Calculated properties

Ba3SiO [Pnma]
functional: r2SCAN + SOC
spin-splitting energy ΔE (VB): 0.00 meV
valence-band linear Rashba/Dresselhaus spin-splitting coefficient: 0.00 eV Å
spin-orbit-induced spin splitting in the conduction band: 0.00 meV
linear spin-splitting coefficient of the conduction band: 0.00 eV Å